{"compound": "SnGe", "space_group": "P-4m2", "system": "neutral Ge vacancy (next to 4 Sn), 32-atom cell", "method": "r2SCAN+rVV10", "DOS within ~0.4 eV of EF [states/eV per atom]": 0.208}